DFT results

Sr(AsF6)F (P-1), (1-10) facet, outermost layer F, subsurface F and F, from the bulk band edges by r²SCAN => VBM depth below vacuum 9.7 eV
Y4TiO4Se4 (C2/m), (001) facet, outermost layer Se, subsurface Ti, from the bulk band edges by r²SCAN => VBM depth below vacuum 6.2 eV
LiNbO3-type ZnGeO3 (R3c), (11-20) surface, ending in O over O and O, from the bulk band edges by r²SCAN => VBM depth below vacuum 8.2 eV
half-Heusler YNiSb, (110) facet, outermost layer YNiSb, subsurface YNiSb, from the bulk band edges by HSE06 => VBM depth below vacuum 3.7 eV
olivine Mn2GeS4, (110) facet, outermost layer a half-occupied layer of Mn, subsurface 2 S, GeS2, Mn, a half-occupied layer of Mn and Mn, from the bulk band edges by r²SCAN => VBM depth below vacuum 4.1 eV
CuRuF7 (Imma), (101) facet, outermost layer 2 F, subsurface 2 F and 2 F, from the bulk band edges by HSE06 => VBM depth below vacuum 10.5 eV
CaCrP2O7 (P-1), (001) facet, outermost layer CaO, subsurface O, from the bulk band edges by r²SCAN+U => VBM depth below vacuum 5.1 eV
Co2IrO6 (P4_2/mnm), (110) facet, outermost layer O (out of 3 O), subsurface 2 O (out of 3 O) and Co4Ir2O6, from the bulk band edges by r²SCAN+U => VBM depth below vacuum 6.7 eV
TlAl(SO4)2 (P-3m1), (01-12) facet, outermost layer O, subsurface O, S, 2 O, O, TlAl, O and S, from the bulk band edges by HSE06 => VBM depth below vacuum 8.6 eV
AlTiV2O6 (R3), (10-14) surface, ending in O over 2 O, from the bulk band edges by r²SCAN+U => VBM depth below vacuum 4.8 eV
Al5O3N3 (Pmm2), (010) facet, outermost layer AlN, subsurface O, from the bulk band edges by r²SCAN => VBM depth below vacuum 5.7 eV
BeSiSb2 (I-42d), (001) surface, ending in half a plane of Sb over BeSi, from the bulk band edges by r²SCAN+rVV10 => VBM depth below vacuum 4.7 eV
ZrSnS3 (Pnma), (101) facet, outermost layer Sn, subsurface S and S, from the bulk band edges by HSE06 => VBM depth below vacuum 5.3 eV
rock salt SrSe, (110) facet, outermost layer a half-occupied layer of SrSe, subsurface SrSe, from the bulk band edges by r²SCAN+rVV10 => VBM depth below vacuum 4.8 eV
CoInTiS3 (P2_1/m), (001) facet, outermost layer S, subsurface TiS, from the bulk band edges by HSE06 => VBM depth below vacuum 5.7 eV
Ge3Sb4O12 (I-43d), (110) facet, outermost layer O, subsurface a half-occupied layer of Sb, O and Ge, from the bulk band edges by HSE06 => VBM depth below vacuum 7.2 eV
Ba4Mg(CN2)4F2 (P21/c), (010) surface, ending in half a plane of N over 2 Ba, from the bulk band edges by r²SCAN => VBM depth below vacuum 4.8 eV
C9H11Cd2NO13 (P-1), (001) facet, outermost layer H, subsurface 2 H (out of H2O), a half-occupied layer of H, O (out of H2O), O, HO and Cd, from the bulk band edges by r²SCAN+rVV10 => VBM depth below vacuum 6.8 eV
C4H5LiO2 (C2/c), (40-1) facet, outermost layer H (out of H2C), subsurface HC (out of H2C) and LiH2C2O, from the bulk band edges by r²SCAN+rVV10 => VBM depth below vacuum 6.3 eV
AgPdZr2F11 (C2/m), (11-1) surface, ending in F over F and Zr, from the bulk band edges by HSE06 => VBM depth below vacuum 7.8 eV
alpha-Ca(BH4)2 (Fddd), (011) facet, outermost layer H, subsurface B, 3 H and Ca, from the bulk band edges by r²SCAN => VBM depth below vacuum 8.4 eV
Ba2NiTeO6 (R-3m), (10-14) surface, ending in half a plane of Ba over O, from the bulk band edges by HSE06 => VBM depth below vacuum 5.4 eV
MgCdTe2 (Cm), (010) surface, ending in MgCdTe2 over MgCdTe2, from the bulk band edges by r²SCAN+rVV10 => VBM depth below vacuum 5.8 eV
MgB4 (Pnma), (101) surface, ending in 2 B over B, from the bulk band edges by HSE06 => VBM depth below vacuum 3.5 eV